| Crystal | Symmetry | Method | Result |
|---|---|---|---|
| tetragonal W$_{2}$VO$_{6}$ | P4$_{2}$/mnm, #136 | HSE06 | formation energy from the elements -2.18 eV atom⁻¹ |
| orthorhombic Ga$_{2}$PN | Pmc2$_{1}$, #26 | r2SCAN | V/N 15.4 Å^3/atom |